DFT results

Within r2SCAN meta-GGA, AuSc7S5 (space group Cmcm) is found to have a calculated bandgap energy of 0.0 eV.
Within HSE06 hybrid DFT, SrAsSe3 (space group P21/c) is found to have a calculated bandgap energy of 2.4 eV.
Within HSE06 hybrid DFT, MgRuPdSn (space group F-43m) is found to have a calculated bandgap energy of 0.0 eV.
CeCm3(PO4)4 (space group Cm) was studied in HSE06 hybrid DFT, where its calculated bandgap energy equals 4.5 eV.
Within HSE06 hybrid DFT, C4H10N2O10Zn (space group C2/c) is found to have a calculated bandgap energy of 5.5 eV.
Ag(NH3)Br (space group P21/m) was studied in GW (G₀W₀@r2SCAN), where its calculated bandgap energy equals 4.3 eV.
Sr2LaF7 (space group R3m) was studied in r2SCAN meta-GGA, where its calculated bandgap energy equals 5.9 eV.
Y6CoCl10 (space group P-1) was studied in HSE06 hybrid DFT, where its calculated bandgap energy equals 0.8 eV.